AlIrCoFe in F-43m / r2SCAN / interband part of Im ε(ω) at a photon energy of 0.5 eV 26 / interband part of Im ε(ω) at a photon energy of 0.75 eV 13 / interband part of Im ε(ω) at a photon energy of 1 eV 11 / interband part of Im ε(ω) at a photon energy of 1.25 eV 5.1 / interband part of Im ε(ω) at a photon energy of 1.5 eV 8.5 / interband part of Im ε(ω) at a photon energy of 2 eV 25